{"compound": "monoclinic hafnium(IV) oxide", "space_group": "P21/c, no. 14", "system": "W_Hf–Sc_Hf center, charge -1, spin 1, about C1 symmetry, nucleus: Sc with 7 O at 2.07 to 2.35 Å, part of the defect, 3.25 Å from the atom with the most spin", "method": "PBEsol on HSE06 geometries", "remark": "transition-metal guests' couplings missed their lab check", "isotropic ⁴⁵Sc hyperfine coupling a [MHz]": 3.91, "axial ⁴⁵Sc hyperfine coupling b (A∥ = a + 2b) [MHz]": 0.55}